Computed values

Q: What does DD-r2SCAN give for the Cu interstitial (Cu_i) in α-quartz SiO2 (overall spin moment 0 μB when the defect charge is +1, 1 μB when it is 0) (remark: one charge is never the lowest (negative U))?
A: The mass-weighted structural difference ΔQ = (Σ mi ΔR_i²)^½ between charge states +1 and 0 is 9.07 amu^½ Å and the max. atomic displacement, +1/0 is 0.93 Å.

Q: What does B3LYP-D4/C-PCM give for the fourth intermediate in the aqueous cleavage of the Ti-O bond of Ti(OH)3-OTi(OH)3 (a cluster model of TiO2) by H2PO4⁻ (3 further explicit waters, etchant at 1 mol/L, a path on which the metal first binds the new group; at this point: with the bond whole and a new group other than water on the metal)?
A: The distance between the central Ti and the leaving O is 2.332 Å.

Task: estimate the r2SCAN + Landauer transport result for the interface of fcc Cu(111) with overlying MnP-type PtSi(010) (stacking from bottom to top, 24:4 coincidence cell, strain ≤ 1.2%, close-packed rows rotated by 8° from one crystal to the next) (remark: this method missed its lab check on sharp joins of pure metals; an idealized interface).
Answer: areal resistance 1.20 fΩ m², R̄ (incident from bottom Cu) 68.4 %, R̄ (incident from the upper PtSi) 16.6 % and Landauer conductance per unit area 0.3529 ×10¹⁵ S/m²

Q: What does B2GP-PLYP-D3(BJ)//ωB97X-D3(BJ) give for the gas-phase dissociative electron attachment e⁻ + Fe(C4H6)(CO) → Fe(CO)⁻ + 1,3-C4H6 (ligand: butadiene) (remark: not checked against measurements)?
A: The reaction threshold energy from thermochemistry at 0 K is 1.55 eV.

Q: What does a collision-limit estimate on CCSD(T)//PBE0-D3(BJ) give for the gas-phase reaction NbF4 → NbF3 + F (remark: not checked against measurements; a ground state's spin is unsure)?
A: The log₁₀ of the upper-bound high-pressure-limit rate coefficient in s⁻¹ at 200 °C is -43.1, the log₁₀ of the upper-bound high-pressure-limit rate coefficient in s⁻¹ at 300 °C is -32.6 and the log₁₀ of the upper-bound high-pressure-limit rate coefficient in s⁻¹ at 400 °C is -25.2.

Task: estimate the optB88-vdW//r2SCAN+rVV10 result for the reaction N-H* + MoOF4 → N-MoF4(OH)* on AlN(0001) with 0.75 ML NH2 + 0.25 ML NH3 on the surface Al atoms (slab cell with a surface area of 1.00 nm²) (remark: r2SCAN+rVV10 missed its lab check on barriers; a lower path may exist; includes a surface proton's move; other bonds change too; the polar slab has an unscreened field).
Answer: activation barrier from the adsorbed state 0.79 eV

Q: What does r2SCAN with a full core hole give for an O atom (of a hydroxyl; neighbours In at 2.26 Å (which has 6 O), In at 2.28 Å (5 O), In at 2.33 Å (6 O); H at 0.980 Å; 0.98 Å from the defect) at interstitial H (charge +1; as a hydroxyl; nearest metals In at 2.7 Å, In at 2.7 Å, Ga at 2.8 Å, In at 2.8 Å and In at 2.9 Å) in amorphous In-Ga mixed oxide with a molar In-to-Ga ratio of 1:1 (remark: such values missed their lab check; a learned potential made the glass; includes a lasting rearrangement of the glass)?
A: The O K-edge onset energy relative to that of the same atom in the defect-free cell is 2.05 eV and the change in oxygen K-edge X-ray absorption centroid energy from that of the same atom without the defect is 0.68 eV.

Q: What does HSE06 + Boltzmann transport with a constant relaxation time give for tetragonal Au2Lu (space group #139) (r2SCAN-optimized geometry) (remark: the same calculation in r2SCAN missed its lab check on Hall coefficients for a constant mean free path)?
A: The ordinary Hall effect (OHE) coefficient in a weak a-axis magnetic field at 295 K (negative for electrons) is -3.76 ×10⁻¹⁰ m³/C, the low-field ordinary Hall coefficient RH at 295 K for B ∥ c is 1.09 ×10⁻¹⁰ m³/C and the ordinary Hall coefficient R0 in the weak-field limit at 295 K, averaged over directions (negative for electron-like carriers) is -2.15 ×10⁻¹⁰ m³/C.

Q: What does DFT (PBEsol) give for polar orthorhombic (Pca21) HfO2 ((101) film at 0% biaxial strain, uniform polarization reversal with the polar and spacer layers swapping roles) (remark: not checked against measurements)?
A: The energy barrier for polarization reversal is 70.5 meV per formula unit and the spontaneous polarization Ps (half the switched charge along c) is 54.4 μC/cm2.

Task: estimate the RPBE result for rhombohedral TaLiO3 (space group #161) (LiNbO3-type crystal, [10-10] compressive loading, cell otherwise free to relax).
Answer: true compressive stress at 12% compression 27.1 GPa, true compressive stress at 14% compression 32.4 GPa and true compressive stress at 16% compression 38.0 GPa

Q: What does PBE0-D3(BJ)//ωB97X-D3(BJ) give for the gas-phase pre-insertion complex of GaF3 and SiCl2 leading to Ga(SiCl2F)F2 (singlet state) (remark: not checked against measurements)?
A: The ΔH_298 with respect to the isolated reactants is -132.7 kJ/mol.

Task: estimate the r2SCAN-D4/SMD//B3LYP-D4 result for neutral hydrolysis of the Si–C bond of the SiC or SiCO model cluster Si(OH)3-CH(SiH3)2 in water (pure water, 3 explicit water molecules added, via the associative pathway) (remark: this method missed its lab check; in ωB97M-V/SMD it lies below a neighboring minimum, so is no barrier from that side).
Answer: Gibbs free energy of the first transition state (Si-O bond formation and 2 H transfers) relative to the separated reactants at 25 °C 83.7 kJ/mol

Q: What does HSE06 on r2SCAN geometries give for an O atom (bonded to 2 In and 2 Ga; to 2 In and 1 Ga without the defect; 3.32 Å from the defect) at an O vacancy holding one H (charge -1; as H on metal; the missing O was bonded to 1 In and 2 Ga; nearest metals Ga at 1.6 Å, In at 1.6 Å, Ga at 2.2 Å, In at 3.1 Å and Ga at 3.6 Å) in melt-quenched amorphous InGaZnO4 (quench rate 3 K/ps) (remark: such values missed their lab check; a learned potential made the glass; metals trap two of the electrons, and in HSE06 such forms are almost never as stable as charge +1)?
A: The nuclear quadrupole coupling constant C_Q of ¹⁷O is -2.91 MHz.

Task: estimate the rev-vdW-DF2 result for CH3NHCH2 adsorbed on Ir(111).
Answer: nearest surface Ir distance from adsorbate C 2.10 Å, nearest surface Ir distance from adsorbate N 2.15 Å, carbon–hydrogen bond length in the adsorbate 1.10 Å, maximum C–N bond distance in the adsorbate 1.50 Å and nitrogen–hydrogen bond length in the adsorbate 1.03 Å

Task: estimate the LC-ωPBE-D3(BJ)/SMD//B3LYP-D4 result for the aqueous cleavage of the Sn-O bond of Sn(OH)3-OIn(OH)2(H2O) (a cluster model of an oxide of In, Ga, Zn or Sn, such as IGZO or ITO) by HCl (with 3 extra waters treated explicitly, 1 mol L⁻¹ preassembled etchant, metal first coordinates the incoming group) (remark: this method missed its lab check; the metal has fewer neighbors than in many solids, so may react far more easily than its film; the metal may hold too few waters; ωB97M-V's barriers on metals are below measured ones; forms with a further bridge, which can be much lower, were left out).
Answer: ΔG‡(25 °C, largest rise from reactants or any earlier minimum) 62.7 kJ/mol and log10 k (Eyring, per bond, k in s⁻¹, 25 °C, 1 M preassociated etchant) 1.8

Q: What does DFT-LDA give for wurtzite-structure AlN containing 25 at.% calcium and 25 at.% germanium relative to total cations (zero external stress, random alloy modelled by one Al24Ca12Ge12N48 SQS, no domain walls) (remark: not checked against measurements)?
A: The e33 is 1.52 C m⁻², the e31 is -0.59 C m⁻², the e15 is -0.35 C m⁻² and the clamped-film piezoelectric coefficient e31,f is -1.26 C m⁻².

Task: estimate the RPBE//rev-vdW-DF2 result for AlFI3(ads) on Al3Ti(110) with Al termination (remark: the same calculation in rev-vdW-DF2 missed its lab check).
Answer: ΔE_form (ref. Al(s), HF(g), HI(g), H2(g)) -5.02 eV

Task: estimate the PBEsol ΔSCF on r2SCAN+rVV10 geometries result for a C atom (bonded to 3 H and C; 2.4 Å above the adsorbate-free surface's top heavy atom) of intact adsorbed Si(OEt)4 on Ru(0001)-(2×2) with 0.25 ML of O in hcp sites (surface concentration Γ = 0.99 nm⁻²) (remark: its lab check passed, but had no case like this; the hole is probably overscreened in this small cell).
Answer: C 1s binding energy (referenced to the Fermi level, calibrated to one measured line) 284.72 eV

Task: estimate the RPBE result for W (space group Im-3m) (under a constant hydrostatic tension of 2 GPa, in shear on (112) along [-1-11], other stresses relaxed, stress and strain counted from the hydrostatic state).
Answer: τ_true(γ = 19.2%) 16.2 GPa and τ_true(γ = 21%) 15.6 GPa

Q: What does r2SCAN meta-GGA give for substitutional silicon (Si_Ga) with additional hydrogen near the a-HfO2/a-InGaZnO4 heterointerface (a-InGaZnO4 side of interface 1, d = 2.8 Å) (remark: one site in one model; includes a wider rearrangement of the stack; not checked against measurements)?
A: The energy change on passivation, atoms exchanged with H2 molecules, Fermi level at midgap of amorphous InGaZnO4 (negative if exothermic) is -1.43 eV.

Q: What does ωB97X-D3(BJ) give for gaseous AlOBr⁻ (doublet, anion of: bromooxoaluminium)?
A: The ω_harm (mode 1 of 3, numbered by increasing wavenumber) is 169 cm^-1, the ω_harm (mode 2 of 3, numbered by increasing wavenumber) is 309 cm^-1 and the ω_harm (mode 3 of 3, numbered by increasing wavenumber) is 992 cm^-1.

Q: What does HSE06 hybrid DFT give for a substitutional Zn atom (ZnSi) in diamond cubic Si (space group #227) (charge 0, spin 1, about C3v symmetry, nucleus: Zn with 4 Si at 2.34 to 2.45 Å, part of the defect and with the most spin) (remark: the ground state is unsure; sensitive to the k-mesh; the isotropic part lacks core polarization)?
A: The isotropic hyperfine coupling constant of ⁶⁷Zn is -19.0 MHz and the axial component (A∥ − A_iso)/2 of the ⁶⁷Zn hyperfine tensor is -5.19 MHz.

Task: estimate the ωB97M-V//ωB97X-D3(BJ) result for dissociative electron ionisation of isolated Ru(OH)4 (products: Ru(OH)3, OH⁺, 2 e⁻) (remark: not checked against measurements).
Answer: reaction threshold energy from thermochemistry at 0 K 15.77 eV

Task: estimate the r2SCAN+rVV10 with PBEsol's Born charges and ε∞ result for TiO2 (rutile phase, 8-f.u. supercell, 1 Ti replaced with Si) ((001) film at +2% biaxial strain, space group C2, the ideal rutile cell's axes a ≤ b, single domain at 0 K and fixed strain) (remark: this method missed its lab check; functionals disagree on how polar it is; the cell is polar, so this may be a frozen ferroelectric's response; undoped rutile TiO2 comes out much too soft).
Answer: out-of-plane differential permittivity averaged over fields from −1 to +1 MV/cm 93.9, induced polarization along the film normal at E = 1 MV/cm 8.22 μC/cm2 and dielectric energy storage density under a field of 1 MV/cm perpendicular to the film 4.09 J/cm³

Task: estimate the r2SCAN+rVV10 with HSE06 band edges result for the O interstitial (O_i) in gamma-InSe (space group #160) (growth conditions chosen to minimise the dopant's formation energy, O chemical potential -2.8 eV referenced to the element) (remark: a lower state may be missing; not checked against measurements).
Answer: defect formation energy at the valence band maximum (q = 0) 0.97 eV, defect formation energy at the valence band maximum (q = -2) 3.52 eV and formation energy ΔEf with the Fermi level at the center of the bandgap 0.97 eV

Task: estimate the r2SCAN molecular dynamics result for the recoil ejection of N from the surface of bare TiN(100) (kick along the outward normal to the N atom, which has 5 N-Ti bonds to the surface and is outermost, 0.71 nm² cell at 0 K, one trajectory after a recoil of 9.635 eV).
Answer: net potential-energy increase ΔEp after 62.61 fs 8.19 eV

Task: estimate the HSE06 hybrid DFT result for a vacancy of In next to interstitial H in zinc-blende InP (space group F-43m) (in its lowest form at each charge).
Answer: defect relaxation volume in charge state -1 at EF = E_VBM -7.5 Å^3, defect relaxation volume in charge state -1 at EF = E_CBM -21.7 Å^3, minimum dE_f/dε over defect orientations for biaxial tensile strain in the (001) plane, q = -1, EF at the VBM 14 meV/%, biaxial strain coefficient of the defect formation energy ((001) plane, tensile positive), highest value over all orientations, charge state -1, Fermi energy at the valence-band edge 38 meV/%, minimum ∂E_form/∂ε over orientations, uniaxial tension along [110] with lateral relaxation, charge state -1, Fermi level at Ev -5 meV/% and upper limit over orientations of the formation energy vs. tensile strain slope, uniaxial stress along [110], charge -1, Fermi energy at the valence band edge 25 meV/%

Q: What does DD-r2SCAN give for the P-vacancy pair (PSi–VO) in tetragonal HfSiO4 (space group #141) (global-minimum configuration found for each charge state) (remark: not checked against measurements)?
A: The algebraically smallest eigenvalue of Pij, the elastic dipole tensor, in the -3 charge state with EF at the valence-band edge (positive if the crystal expands) is -0.2 eV, the intermediate principal value of the elastic dipole tensor (positive = expansive) for charge state -3, Fermi level at the VBM is 15.2 eV and the maximum eigenvalue of the elastic dipole tensor Pij for q = -3 and EF = E_VBM (positive = expansive) is 25.3 eV.

Q: What does ωB97M-V//ωB97X-D3(BJ) give for gaseous Pt(O2CH)⁻ (rearranged, anion of: (formato)platinum)?
A: The 2S+1 (ground state) is 1.

Task: estimate the r2SCAN+rVV10 result for CO on p(2×1)-O/Mo(110), 0.5 ML O in threefold hollows (adsorbed as the whole molecule, 0.89 per square nanometre).
Answer: E_def(surface) 0.27 eV, distortion energy of the adsorbate, E_dist,ads 0.06 eV, E_int between the deformed adsorbate and surface -1.70 eV, E_ads,nl (nonlocal dispersion part of the adsorption energy) -0.19 eV, zero-point energy change upon adsorption (ΔZPE) 0.06 eV and highest adsorbate harmonic frequency 1927 cm^-1

Q: What does optB88-vdW//rev-vdW-DF2 give for OCHC(O)O* → CHC(O)O* + O* on Cu(111) (remark: the same calculation in rev-vdW-DF2 missed its lab check)?
A: The activation barrier relative to the adsorbed reactant is 1.84 eV.

Q: What does DFT-LDA give for perovskite-type SrTiO3 in which barium replaces 3 of the strontium atoms in 4 formula units (lowest arrangement found, (001) film at -3% biaxial strain, space group P4mm) (remark: not checked against measurements; for one orientation of the dopants)?
A: The calculated E_gap is 1.88 eV.